First-principles data

With HISS+SOC, we obtain for a sheet of GaSBr [Pmn21] (1 layer) a calculated E_gap of 4.24 eV.